r²SCAN+rVV10 run on NbW₉ (R3̄m, no. 166), partner: Zn(0001) finished: r2SCAN+rVV10 work of adhesion Wad with Zn(0001) = 3.64 J/m², Wad/W_coh with Zn(0001) (r²SCAN+rVV10) = 3.06